5-layer stack of BN in Ab Bc Ca Bc Ca stacking, stacking written from the bottom layer up, anion sites capitalized
functional: r2SCAN+rVV10
remark: not checked against measurements
avg. ESP at layer 5 atoms minus avg. ESP at layer 4 atoms (bottom-up numbering): 90.2 mV
electron transfer into layer 5 from the underlying layer 4: -2.98 ×10¹² cm⁻²

amorphous Al2O3 surface bearing 7.2 OH groups per nm², reaction O-H* + MoOCl4 → O-MoOCl3* + HCl at a full inhibitor layer of bis(dimethylamino)dimethylsilane (bound by SiMe2(NMe2)2 + H* → SiC4H12N* + C2H7N; 1.8 per nm²), less one molecule per cell,, 1.11 nm² slab cell, gas phase at 10 Pa
functional: transition-state theory on optB88-vdW//r2SCAN+rVV10
remark: not checked against measurements; one patch of a glass that a learned potential made; the slab has a lower form; with estimated vibrations
Arrhenius activation energy of the reaction from the adsorbed state at 400 °C: 0.06 eV
log10 of the first-order rate constant for reaction of the adsorbed species, in s⁻¹, at 400 °C: 12.8
log10 of the reaction probability per surface collision at 400 °C: 0.0

removal of OH from gaseous NH2OH to leave NH2, parent molecule: hydroxylamine
functional: ωB97M-V//ωB97X-D3(BJ)
remark: not checked against measurements
D_0: 2.68 eV

amorphous HfO2 with 6.7 F per nm², reaction Hf* + 4 F* + HCl(g) → Hf vacancy + HfF3Cl(g) + HF(g) at a top Hf atom (originally bonded to 5 F and 1 O), 1.19 nm² cell
functional: r2SCAN+rVV10
remark: this method missed its lab check on which materials etch; one patch of a glass that a learned potential made; the surface is metastable, as it has a lower form
ΔE_rxn per atom removed (overall reaction): 4.49 eV